Simulation summary

## tetragonal C₈H₉F₈N₄NiP (space group P4/nmm, No. 129)
r2SCAN+rVV10 results
electron band mass: 4.50 mₑ